Simulation summary

crystal  space group  system  method  transition level above valence band (+1/-1) [eV]  transition level below conduction band (+1/-1) [eV]
HgBeS2  Pna21  point defect La_Hg  DFT-HSE06  2.42  0.16